ωB97X-D3(BJ) predicts that an intermediate of the gas-phase ligand exchange Sc(MeCp)3 + AlCl3 → Sc(MeCp)2Cl + Al(MeCp)Cl2 (S = 0, new bonds formed and old bonds not yet broken) has a scandium–carbon distance for the bond that the reaction cleaves of 2.65 Å, a Mayer bond order (MBO) of the Sc–C bond cleaved during the reaction of 0.42, an aluminum–chlorine distance for the bond that the reaction cleaves of 2.22 Å, a Mayer bond order (MBO) of the Al–Cl bond cleaved during the reaction of 0.75, a r_Sc–Cl (bond formed during the reaction) of 2.57 Å and a Mayer bond order of the new Sc–Cl bond made by the reaction of 0.53.